Calculated properties

Task: estimate the vdW-DF-cx result for a Zn dopant on a Ga site (Zn_Ga) (next to 2 Ga and 10 Pt) in Pt5Ga3 (Cmmm) (substituted fraction x = 1/12) (remark: doubtful: it includes the strain energy of another functional's geometry).
Answer: substitution energy E_sub -0.35 eV